DFT results

Ga substituting for Al (site 2 of 3) in Ru6Al5P [C2/m] (1 in 10) was studied in r2SCAN, where its a-axis length equals 7.267 Å, its cell length b equals 12.56 Å, its c lattice constant equals 4.184 Å, its mean dopant-site bond length (CN = 14) equals 2.751 Å and its change in average atomic volume equals 0.144 %.

The (100) surface of Ta4Rh5 [I4/mmm] (16.8 Å film) was studied in HISS, where its N(E) within ~0.2 eV of EF equals 0.540 states/eV per atom.